Task: estimate the HSE12 result for CsAuZnSe₂ in #67 (+1.12% [001]/[100] shear strain).
Answer: computed band gap 3.05 eV

Task: estimate the M05-2X result for SrCaSF2 in P4/mmm (2 + 2 superlattice).
Answer: computed band gap 6.40 eV

Task: estimate the PBEsol result for Ru₇Al in #42.
Answer: computed band gap 0.00 eV

Q: What does r2SCAN0 give for Y₂CN₂O₂ in #164 (+4.5% [11-20]/[1-100] shear strain)?
A: The computed band gap is 6.06 eV.

Q: What does LDA give for MoZn₃ in #123?
A: The computed band gap is 0.00 eV.

Q: What does r2SCAN give for MgCd₅Zn₄Sn₂ in #139?
A: The computed band gap is 0.00 eV.

Task: estimate the LDA+U result for Rb₂MgCl₄ in #139.
Answer: computed band gap 4.51 eV

Task: estimate the DD-PBE0 result for LuAlO₃ in #155.
Answer: computed band gap 6.97 eV

Q: What does HSE06 give for Mg₂YAg₃ in #123?
A: The computed band gap is 0.00 eV.

Q: What does GW (G₀W₀@r2SCAN) give for Sc₇InO₁₂ in #6?
A: The computed band gap is 4.52 eV.

Task: estimate the r2SCAN result for Hf₂CN₄ in #164 (uniaxial [0001] strain of +2%).
Answer: computed band gap 2.78 eV

Q: What does LDA give for Sn₇C in #25 (uniaxial [001] strain of +1.5%)?
A: The computed band gap is 0.00 eV.